| Crystal | Symmetry | Functional | Bulk modulus [GPa] |
|---|---|---|---|
| tetragonal Sc10Pb4N3 | I4/mmm, #139 | DFT (r2SCAN) | 97 |
| tetragonal ScZr3Sb2 | I4mm, #107 | DFT (r2SCAN) | 98 |
| Mo4FeB3 | I4/mcm | DFT (r2SCAN) | 297 |
| cubic double perovskite Sr2AlSbO6 | - | DFT (r2SCAN) | 177 |
| tetragonal Y2Hf2O5Se2 | I4/mmm, #139 | r2SCAN+rVV10 | 129 |
| tetragonal La8RhGe5 | I-4, #82 | DFT (r2SCAN) | 52 |
| orthorhombic Hf3NiC | Cmcm, #63 | DFT (r2SCAN) | 167 |
| 6R-CaSi2 | - | DFT (r2SCAN) | 67 |
| monoclinic Ca2LaAu3 | P2_1/m, #11 | DFT (r2SCAN) | 56 |
| monoclinic Sc4SbTe4 | C2/m, #12 | r2SCAN+rVV10 | 51 |
| monoclinic Cd2Sn2Sb3N | C2, #5 | DFT (r2SCAN) | 53 |
| cubic HfSb | P2_13, #198 | DFT (r2SCAN) | 117 |
| CdGa2O4 | Pnma | DFT (r2SCAN) | 202 |
| tetragonal SrPt2Al2 | I4/mmm, #139 | DFT (r2SCAN) | 97 |
| Sr3Ga2O6 | I4/mmm | DFT (r2SCAN) | 126 |
| Pt2Mo-type VNi2 | Immm | DFT (r2SCAN) | 235 |